First-principles data

PBEsol on r2SCAN+rVV10 geometries run on unsupported 6-cation-layer (111) slab cleaved from ferroelectric o-HfO2 (Pca21), P ∥ c, 1 OH⁻ (positive face) and 1 H⁺ (negative face) per 45 Å² cell, with 2 Al in place of Hf and 1 missing O, dopants in the +P face's outermost cation layer (remark: the same calculation in r2SCAN+rVV10 missed its lab check; includes a lasting rearrangement of the host; the doped film is only metastable with the dopants in the middle) finished: segregation energy from the film's middle (negative if favorable) = -0.848 eV per Al
RPBE run on Al/Cu(111) (single adatom, 3% biaxial compression) (remark: not checked against measurements) finished: hopping diffusion barrier in the easiest direction = 0.040 eV
PBEsol at r2SCAN's lattice run on InP, complex formed by oxygen substituting for phosphorus and tin substituting for indium (O_P–Sn_In), charge 0, C3v symmetry, local vibrational mode: the 2nd highest of 2, in a phonon gap (remark: its lab check passed, but had no case like this) finished: harmonic wavenumber (64-site cell, one k-point) = 175 cm-1
r2SCAN+rVV10 run on amorphous phase of MgAl2O4, reaction Mg-O + HF → Mg-F + H-O of one molecule with one Mg-O bond, at one 1.96 Å bond picked for a low transition state, with the attacked Mg bonded to 5 O, and the leaving O to 2 Al and 1 Mg at angles of 109° and 133° to the bond, at the transition state (remark: a learned potential made the glass; other bonds change too; the attacked bond doesn't fully break) finished: distance from the attacked Mg to the leaving O = 2.10 Å, distance from the attacked Mg to the molecule's F = 2.58 Å, distance from the molecule's F to the transferred H = 1.11 Å, distance from the leaving O to the transferred H = 1.29 Å
r2SCAN on HSE06 geometries run on wurtzite AlN (P63mc), Au on Al's site, charge +1, spin 3/2, about C3v symmetry, nucleus: N with 3 Al at 1.89 to 1.90 Å and 1 Au at 2.12 Å, 2.12 Å from the atom with the most spin finished: quadrupole coupling eQVzz/h of ¹⁴N = 3.84 MHz, net spin on the atom (in its Voronoi cell) = 0.401 electrons
DFT-r2SCAN run on Ga2O3 (amorphous), O atom (bonded to 3 Ga; 4.00 Å from the defect) (the lower in coupling of 2 such) at interstitial H (charge -1; as a hydroxyl; nearest metals Ga at 2.4 Å, Ga at 2.6 Å, Ga at 3.0 Å, Ga at 3.4 Å and Ga at 3.4 Å) (remark: such values missed their lab check; a learned potential made the glass; metals trap two of the electrons; includes a lasting rearrangement of the glass) finished: quadrupole coupling C_Q of ¹⁷O = 6.03 MHz, field-gradient asymmetry η = 0.14
DFT-PBEsol run on Co (P6_3/mmc), uniaxial tension along [0001] superimposed on a constant hydrostatic pressure of 4 GPa, other stress components relaxed, stress and strain relative to the hydrostatic state finished: strain enthalpy (at 1% tensile strain) = 1.4 meV/atom, strain enthalpy (at 2.5% tensile strain) = 8.3 meV/atom, strain enthalpy (at 5% tensile strain) = 31.4 meV/atom, strain enthalpy (at 7.5% tensile strain) = 66.2 meV/atom, strain enthalpy (at 10% tensile strain) = 110.6 meV/atom
r2SCAN molecular dynamics run on GaSb (F-43m), lattice Sb atom given an initial recoil energy, primary knock-on atom with 4 bonds to Ga, given 11.9 eV of kinetic energy along [0.32 -0.48 1], 26° from head-on with a bonded neighbor, aimed 1.2 Å wide of the Ga atom 2.4 Å ahead, one 144-atom simulation at 0 K finished: potential energy over the perfect crystal's (at 78.66 fs) = 6.05 eV, potential energy over the perfect crystal's (at 116.44 fs) = 8.27 eV, potential energy over the perfect crystal's (at 171.16 fs) = 9.50 eV, potential energy over the perfect crystal's (at 261.16 fs) = 9.15 eV, potential energy over the perfect crystal's (at 388.66 fs) = 8.37 eV, potential energy over the perfect crystal's (at 576.16 fs) = 7.66 eV
rev-vdW-DF2 run on transfer of CH2CHCH2 from adsorbed Ir(CH2CHCH2) to the Ir(100) surface, leaving an Ir adatom (remark: this method puts whole depositions too far uphill) finished: reaction energy (each species adsorbed separately) = -0.02 eV
PBEsol on r2SCAN geometries run on NbSi2 (P6_222), beryllium substituting for niobium (Be_Nb) (remark: not checked against measurements) finished: solution energy (against bulk Be and bulk Nb) = 3.72 eV
rev-vdW-DF2 run on SiH3SiH2* on F-precovered Mo(321), 10.8 F nm⁻², 1.11 nm² of surface per periodic cell (remark: this method missed its lab check on clean surfaces; an adsorbed state may be short-lived) finished: formation energy (against SiH4(g) and H2(g)) = -0.92 eV
PBE0-D3(BJ) run on gas-phase reaction LaCp2(NCO) → LaCp2 + NCO (remark: not checked against measurements) finished: reaction entropy at 298 K and 1 bar = 157 J/(mol K)